formula & symmetry & system & theory & hole mass (harmonic mean over directions) [m_e] \\
\hline
Zn4TeSSe2 & P3m1 & 3 + 3 superlattice & LDA & 0.260 \\